Computed values

At the transition-state theory on optB88-vdW//r2SCAN+rVV10 level, the reaction [C6H6N]* + Ta(NtBu)(NMe2)3 → NMe2* + [C6H6N]Ta(NtBu)(NMe2)2 (Ta(NtBu)(NMe2)3 = (tert-butylimido)tris(dimethylamido)tantalum) at a full inhibitor layer of aniline (bound by aniline → C6H6N* + ½ H2; 5.4 per nm²) on bare Cu(111) slab (1.48 nm² supercell, gas pressure 10 Pa) (remark: not checked against measurements; a surface atom is drawn up, over an unknown barrier; an inhibitor lifts off the surface, over an unknown barrier; from a constrained structure, not a true saddle; the products lie above the transition state; with estimated vibrations) shows a log10 of net reaction events per site per second at 150 °C, disregarding competing reactions of -16.1, a log10 of net reaction events per site per second at 250 °C, disregarding competing reactions of -12.8 and a log10 of net reaction events per site per second at 350 °C, disregarding competing reactions of -10.5.
According to transition-state theory on rev-vdW-DF2//r2SCAN+rVV10, the reaction MoF4(μ-O)* + H2 → MoHF3(μ-O)* + HF on Si(100)-(2×1), with one H on each dimer atom, carrying the product of MoOF4 → MoOF4* (with new covalent bonds, with further changes of bonds) (1.18 nm² supercell, gas pressure 10 Pa) (remark: not checked against measurements; a higher saddle may lie on the way; other bonds change too; the precursor's own reaction is doubtful; the saddle may be that of another motion) has a log10 of net reaction events per site per second at 150 °C, disregarding competing reactions of -4.4, a log10 of net reaction events per site per second at 250 °C, disregarding competing reactions of -2.7, a log10 of net reaction events per site per second at 350 °C, disregarding competing reactions of -1.5 and a log10 of net reaction events per site per second at 450 °C, disregarding competing reactions of -0.7.
According to transition-state theory on HSE06-D3(BJ)//r2SCAN+rVV10, the reaction Ru(dmbd)(CO)3 → Ru(dmbd)(CO)2* + CO (Ru(dmbd)(CO)3 = tricarbonyl(2,3-dimethylbutadiene)ruthenium) on hydroxylated monoclinic HfO₂(1̄11) surface with 2.3 terminal and 2.3 bridging OH groups per nm² (1.31 nm² supercell, gas pressure 10 Pa) (remark: r2SCAN+rVV10 missed its lab check on sticking probabilities; with estimated vibrations) has a log10 of net reaction events per site per second at 150 °C, disregarding competing reactions of -6.8, a log10 of net reaction events per site per second at 250 °C, disregarding competing reactions of -5.8, a log10 of net reaction events per site per second at 350 °C, disregarding competing reactions of -5.0 and a log10 of net reaction events per site per second at 450 °C, disregarding competing reactions of -4.5.
At the transition-state theory on r2SCAN+rVV10 level, the reaction Mo(CO)6 → Mo(CO)5* + CO* at a full inhibitor layer of butanal (bound by butanal → C4H7O* + ½ H2; 5.6 per nm²), less one molecule per cell, on clean TiN(100) (1.78 nm² supercell, gas pressure 10 Pa) (remark: not checked against measurements; other bonds change too; the inhibitors move aside, over an unknown barrier; the product can fall back, so it assumes a further step that takes 1 s; with estimated vibrations) shows a log10 of net reaction events per site per second at 150 °C, disregarding competing reactions of -21.8, a log10 of net reaction events per site per second at 250 °C, disregarding competing reactions of -20.7 and a log10 of net reaction events per site per second at 350 °C, disregarding competing reactions of -19.9.